| Formula | Space group | Theory | Unit-cell parameter a [angstrom] | c [angstrom] |
|---|---|---|---|---|
| TaSn2PtSe8 | P3m1 | r2SCAN+rVV10 | 3.716 | 24.24 |